Calculated properties

When one additional O atom incorporated in an amorphous W$_{39}$Si$_{23}$N$_{38}$ matrix (neglecting quantum-mechanical tunneling, mean for the set of cells) is calculated with PBEsol + harmonic transition-state theory on rescaled r2SCAN geometries and vibrations (remark: not checked against measurements; a most stable site has a host atom moved to another place, and a lower one may have been missed; a site's energy may be too low, if the glass itself settled; a cell of the glass isn't fully settled; the settled glass's own saddles weren't calculated, which makes the barrier unsure; a lower path may have been missed; for H in metallic glasses such barriers are mostly above the measured ones; a learned potential made the glass; may be off by several orders of magnitude), the log₁₀[D(25 °C)/(m²/s)] is -58.4, the log₁₀[D(100 °C)/(m²/s)] is -48.0 and the log₁₀[D(400 °C)/(m²/s)] is -29.5.
When one additional O atom incorporated in an amorphous W$_{64}$B$_{20}$N$_{16}$ matrix (neglecting quantum-mechanical tunneling, mean for the set of cells) is calculated with RPBE + harmonic transition-state theory on rescaled r2SCAN geometries and vibrations (remark: not checked against measurements; a most stable site has a host atom moved to another place, and a lower one may have been missed; an unconverged hop may be higher; for H in metallic glasses such barriers are mostly above the measured ones; a learned potential made the glass; may be off by several orders of magnitude), the log₁₀[D(25 °C)/(m²/s)] is -41.7, the log₁₀[D(100 °C)/(m²/s)] is -34.7 and the log₁₀[D(400 °C)/(m²/s)] is -22.2.
When diffusion of interstitial F in trigonal ditantalum carbide (Ta$_{2}$C) [P$\bar{3}$m1] ([001] direction, where diffusivity is lowest) is calculated with RPBE + harmonic transition-state theory on rescaled r2SCAN geometries and vibrations (remark: not checked against measurements; one saddle of the network is mostly a move of host atoms, with an assumed prefactor), the log10 diffusivity (m²/s, T = 100 °C) is -72.2, the log10 diffusivity (m²/s, T = 400 °C) is -42.3, the log10 diffusivity (m²/s, T = 800 °C) is -28.5, the activation energy for diffusion from the Arrhenius slope at 400 °C is 4.96 eV and the log₁₀[D₀/(m² s⁻¹)] at 400 °C is -5.1.
When diffusion of interstitial Cl in cubic hafnium mononitride (HfN) [Fm$\bar{3}$m] (stable configuration: substitutional Cl on the N sublattice plus the ejected N atom) is calculated with r2SCAN+rVV10 + harmonic transition-state theory on rescaled r2SCAN geometries and vibrations (remark: not checked against measurements; the small cell strains the interstitial, raising its energy; the small cell strains the saddle, raising its energy; most of the impurity would be trapped at vacancies, so a measured diffusivity would be lower), the log10 diffusivity (m²/s, T = 100 °C) is -35.1, the log10 diffusivity (m²/s, T = 400 °C) is -22.7, the log10 diffusivity (m²/s, T = 800 °C) is -16.9, the activation energy for diffusion from the Arrhenius slope at 400 °C is 2.07 eV and the log₁₀[D₀/(m² s⁻¹)] at 400 °C is -7.2.